First-principles data

Zr₂S₃Se (P3̄m1) was studied in HSE06+D3(BJ), where its E_form equals -1.78 eV per atom. Li₃Hf₂ZrSe₆ (P3̄1m) was studied in DFT (r2SCAN), where its E_form equals -1.50 eV per atom.